First-principles data

We ran r²SCAN on the (102) surface of Ca2CuFeO3S [P4/nmm] and found that its surface energy is 0.8 J/m2.